{"compound": "PbCdS2O6", "space_group": "Pm", "method": "DFT-PBEsol", "me* [m₀]": 1.09}
{"compound": "CuMnO2", "space_group": "#2", "system": "at 2.5 GPa", "method": "LAK", "me* [m₀]": 1.07}
{"compound": "Cs2SrV4O12", "space_group": "P4/mmm", "method": "PW91", "me* [m₀]": 2.29}
{"compound": "La2YAlO6", "space_group": "#156", "method": "DFT (r2SCAN)", "remark": "doubtful", "me* [m₀]": 0.63}
{"compound": "SnSSe", "space_group": "P3m1", "method": "PBEsol+D3", "me* [m₀]": 0.28}
{"compound": "Ga2ScAlO6", "space_group": "#1", "system": "+1.5% biaxial strain in the (100) plane", "method": "DFT (LDA)", "me* [m₀]": 0.34}
{"compound": "Al2SbAs", "space_group": "#46", "method": "DFT (LDA)", "me* [m₀]": 0.12}
{"compound": "Ga2AlAs3", "space_group": "#156", "system": "-0.75% biaxial strain in the (0001) plane", "method": "rSCAN", "me* [m₀]": 0.08}